Compound; Symmetry; Case; Theory; Remark; Electron affinity (EA) [eV]; experimental value
Janus SnSSe; P3m1; two-dimensional structure, 2 ML; PBEsol+D3; doubtful; 5.48; -
BaSeS(010) surface; Cc; 9.9 Å thick; HSE06@PBE; -; 2.75; -
Na3PSe4 (sodium tetraselenophosphate); P-42_1c; (100)-oriented surface, 11.1 Å thick; PBE; -; 3.91; -
HfZrSe4; C2/m; two-dimensional structure, 3 ML; PBE0@PBE; doubtful: the step to a band edge, which was taken from another method's bands, may not hold here; 4.55; -
monoclinic germanium arsenide; -; two-dimensional structure, 2 ML; HSE06@PBE; -; 3.61; -
In3GaSe4; -; two-dimensional structure; PBEsol; doubtful; 4.27; -
CrOCl (chromium(III) oxychloride); -; Sn replacing Cr in a sheet, on 1 of 8 sublattice sites; PBE+U; doubtful; 4.98; -
MgZnO2(110) surface; P4/mmm; 10.5 Å thick; LDA; -; 3.35; -
HgP4(010) surface; P2_1/c; 7.8 Å thick; PBE0@PBE; -; 3.90; -
GaAlNP(11-20) surface; P3m1; 5.2 Å thick; HSE03; -; 3.91; -
clinopyroxene MgGeO3; C2/c; (001) surface, 7.6 Å film; vdW-DF2; -; 5.10; -
GeSi5(100) surface; Imm2; slab thickness 3.9 Å, H-passivated; LDA; -; 3.22; -
anatase titanium dioxide(110) surface; -; 4.0 Å thick; PBE; -; 4.17; TiO2 (anatase, I41/amd): electron affinity 3.9 eV
BiSb5Se9; -; sheet; HSE06+D3(BJ); -; 4.74; -
Hg2SeTe(11-20) surface; R3m; 9.1 Å thick; r²SCAN; -; 4.42; -
HgMg4Te5(100) surface; I-4; 15.3 Å thick; RPBE; -; 4.66; -
Hf2ZrSe4S2; -; two-dimensional structure; PBEsol; -; 5.14; -
CdBr2 (cadmium bromide); -; two-dimensional structure; HSE06; -; 3.68; -
rock salt magnesium sulfide(001) surface; -; 12.9 Å thick; BLYP; -; 2.58; -
β-platinum(II) iodide(010) surface; -; 12.8 Å thick; RPBE; -; 4.88; -
SbInSeTe2; R3m; two-dimensional structure, 2 ML; LDA; doubtful; 4.47; -
Ga2TeSe; P-3m1; two-dimensional structure, 3 ML; PBE+D3; doubtful; 4.34; -
GeSb2Te4; R3m; sheet, 2 layers; SCAN; doubtful; 4.29; -
InSe (indium monoselenide); -; two-dimensional structure; PBE0@PBE; -; 3.12; -
wurtzite indium antimonide(10-10) surface; P6_3mc; 15.9 Å thick; r²SCAN; -; 3.98; InSb (phase not stated): electron affinity 4.59 eV (77 K)
Cd2HgZn2S5(11-20) surface; R3m; 6.0 Å thick; LDA; -; 4.33; -
Ga2NP; P3m1; (11-20) surface, 3.5 Å film; WC; -; 3.19; -
InGaSe2; Cm; two-dimensional structure, 2 ML; r²SCAN; doubtful; 4.29; -
Ta2O5 (tantalum pentoxide); Cmmm; (010)-oriented surface, 19.7 Å thick; PBE0@PBE; -; 3.78; Ta2O5 (phase not stated): electron affinity 3.3 eV
GaAlAs2; -; (11-20) film, about 8 Å thick ({110} on the underlying cubic axes); HSE06@PBE; -; 3.85; -
SnSi2; C2/m; (100) surface, 12.3 Å film, hydrogen-capped; PBE; -; 3.86; -
Au2O3 (gold(III) oxide); Fdd2; (010)-oriented surface, 6.4 Å thick; PBE; -; 6.22; -